Computed values

We ran DFT (r2SCAN) on V2MoRuN2 (No. 5) and found that its ρ is 8.204 g/cm3, its mean nearest-neighbour distance is 2.007 Å and its average distance d_avg from V to the 3 nearest atoms is 2.032 Å.
When magnesium indium telluride (No. 111) is calculated with hybrid DFT (HSE06), the ρ is 5.041 g/cm3, the mean nearest-neighbour distance is 2.808 Å, the unit-cell edge length a is 6.276 Å, the c lattice constant is 6.392 Å and the Te-site bond length averaged over the 3 nearest neighbours is 2.811 Å. Experimentally, MgIn2Te4 (β-Cu2HgI4 type, I-42m) has a density of 5.39 g/cm³.
We ran DFT (r2SCAN) on HfRu2As2 (No. 139) and found that its ρ is 10.80 g/cm3, its mean nearest-neighbour distance is 2.533 Å, its unit-cell edge length a is 4.094 Å, its c lattice constant is 9.730 Å and its As-site bond length averaged over the 5 nearest neighbours is 2.392 Å.
When CaYRh4 (No. 216) is calculated with DFT (r2SCAN), the ρ is 8.527 g/cm3, the mean nearest-neighbour distance is 2.802 Å, the unit-cell edge length a is 7.496 Å and the average distance d_avg from Rh to the 6 nearest atoms is 2.650 Å.
When Zr3Ge3Ta2C2 (No. 69) is calculated with DFT (r2SCAN), the ρ is 8.744 g/cm3, the mean nearest-neighbour distance is 2.304 Å, the unit-cell edge length a is 7.880 Å, the unit-cell parameter b is 8.907 Å, the c lattice constant is 9.497 Å and the average distance d_avg from Zr to the 2 nearest atoms is 2.244 Å.
We ran DFT (r2SCAN) on Li2Cu (No. 139) and found that its ρ is 2.962 g/cm3, its mean nearest-neighbour distance is 2.629 Å, its unit-cell edge length a is 2.647 Å, its c lattice constant is 12.39 Å and its Li-site bond length averaged over the 12 nearest neighbours is 2.801 Å.
We ran DFT (PBEsol) on PdTeO4 (C2/c) and found that its ρ is 5.116 g/cm3, its mean nearest-neighbour distance is 1.941 Å, its unit-cell edge length a is 8.526 Å, its c lattice constant is 6.491 Å and its lattice parameter β (conventional cell) is 92.48 deg.
When Ba2SrTl2AsP3 (No. 8) is calculated with DFT (r2SCAN), the ρ is 5.911 g/cm3, the mean nearest-neighbour distance is 2.806 Å, the unit-cell edge length a is 16.79 Å, the unit-cell parameter b is 4.525 Å, the c lattice constant is 7.240 Å and the lattice parameter β (conventional cell) is 106.5 deg.
We ran DFT (r2SCAN) on Hf3NbC2N2 (No. 99) and found that its ρ is 11.94 g/cm3, its mean nearest-neighbour distance is 2.226 Å, its unit-cell edge length a is 3.219 Å, its c lattice constant is 9.131 Å and its Nb-site bond length averaged over the 6 nearest neighbours is 2.270 Å.
We ran DFT (r2SCAN) on MoAs2 (Cmc21) and found that its ρ is 7.957 g/cm3, its mean nearest-neighbour distance is 2.466 Å, its unit-cell edge length a is 3.276 Å, its unit-cell parameter b is 11.77 Å, its c lattice constant is 5.321 Å and its shortest Mo nearest-neighbor distance is 2.589 Å.
When Ta4NbWC3 (No. 156) is calculated with DFT (r2SCAN), the ρ is 14.05 g/cm3, the mean nearest-neighbour distance is 2.173 Å, the unit-cell edge length a is 3.105 Å, the c lattice constant is 14.68 Å and the W-site bond length averaged over the 3 nearest neighbours is 2.136 Å.
We ran DFT (r2SCAN) on Y2Ni4SnSi3 (No. 38) and found that its ρ is 6.410 g/cm3, its mean nearest-neighbour distance is 2.456 Å, its unit-cell edge length a is 5.823 Å, its unit-cell parameter b is 5.687 Å, its c lattice constant is 9.631 Å and its Ni-site bond length averaged over the 6 nearest neighbours is 2.439 Å.
When NH4Br (Imm2) is calculated with DFT (r2SCAN), the ρ is 2.028 g/cm3 and the mean nearest-neighbour distance is 1.242 Å. Measurements on NH4Br (solid, Pm-3m) find a density of 2.429 g/cm³ (298 K, cubic).
We ran DFT (r2SCAN) on InPOTeSe2 (No. 1) and found that its ρ is 4.417 g/cm3, its mean nearest-neighbour distance is 2.024 Å, its unit-cell edge length a is 5.482 Å, its unit-cell parameter b is 6.106 Å, its c lattice constant is 6.340 Å and its mean first-shell distance ⟨R⟩ for the In site is 2.163 Å.
When Ir2Cu2Rh (No. 12) is calculated with DFT (r2SCAN), the ρ is 15.41 g/cm3, the mean nearest-neighbour distance is 2.613 Å, the unit-cell edge length a is 4.647 Å, the unit-cell parameter b is 2.683 Å, the c lattice constant is 10.73 Å and the lattice parameter β (conventional cell) is 98.31 deg.
When WPtS3Te (No. 156) is calculated with r2SCAN+rVV10, the ρ is 8.078 g/cm3, the mean nearest-neighbour distance is 2.453 Å, the unit-cell edge length a is 3.463 Å, the c lattice constant is 11.93 Å and the W-site bond length averaged over the 3 nearest neighbours is 2.418 Å.
When CoIrNi2Cu8 (No. 139) is calculated with DFT (r2SCAN), the ρ is 10.54 g/cm3, the mean nearest-neighbour distance is 2.500 Å, the unit-cell edge length a is 3.566 Å, the c lattice constant is 21.73 Å, the average distance d_avg from Ir to the 12 nearest atoms is 2.584 Å and the average distance d_avg from Co to the 12 nearest atoms is 2.584 Å.
When IrPt (No. 166) is calculated with DFT (r2SCAN), the ρ is 21.84 g/cm3, the mean nearest-neighbour distance is 2.741 Å, the unit-cell edge length a is 2.762 Å, the c lattice constant is 13.37 Å and the Pt-site bond length averaged over the 12 nearest neighbours is 2.751 Å.
When Sr2NbSnO6 (No. 87) is calculated with DFT (r2SCAN), the ρ is 5.879 g/cm3, the mean nearest-neighbour distance is 2.138 Å, the unit-cell edge length a is 5.727 Å, the c lattice constant is 8.318 Å and the Nb-site bond length averaged over the 6 nearest neighbours is 2.014 Å.
When ZnSiSbAs (No. 24) is calculated with DFT (r2SCAN), the ρ is 4.938 g/cm3, the mean nearest-neighbour distance is 2.466 Å, the unit-cell edge length a is 5.809 Å, the unit-cell parameter b is 5.863 Å, the c lattice constant is 11.46 Å and the average distance d_avg from As to the 4 nearest atoms is 2.450 Å.
When Mg2Zr2Ga (I4/mmm) is calculated with DFT (r2SCAN), the ρ is 4.762 g/cm3, the mean nearest-neighbour distance is 2.961 Å, the unit-cell edge length a is 3.048 Å, the c lattice constant is 22.58 Å and the Ga-site bond length averaged over the 12 nearest neighbours is 2.951 Å.
When MnAu4 (No. 12) is calculated with DFT (PBEsol) (remark: not the ground state), the ρ is 17.01 g/cm3, the mean nearest-neighbour distance is 2.812 Å, the unit-cell edge length a is 9.122 Å, the unit-cell parameter b is 3.943 Å, the c lattice constant is 6.460 Å and the lattice parameter β (conventional cell) is 134.9 deg. In the lab, MnAu4 (ordered tetragonal, I4/m) shows a density of 16.7 g/cm³.
We ran DFT (r2SCAN) on Ba2Sr2SSe3 (Pmmm) and found that its ρ is 4.510 g/cm3, its mean nearest-neighbour distance is 3.186 Å, its unit-cell edge length a is 4.530 Å, its unit-cell parameter b is 6.444 Å, its c lattice constant is 9.067 Å and its average distance d_avg from Ba to the 6 nearest atoms is 3.211 Å.
When Sc3Au2Pt (No. 123) is calculated with DFT (r2SCAN), the ρ is 10.66 g/cm3, the mean nearest-neighbour distance is 2.889 Å, the unit-cell edge length a is 3.355 Å, the c lattice constant is 10.02 Å and the Pt-site bond length averaged over the 8 nearest neighbours is 2.858 Å.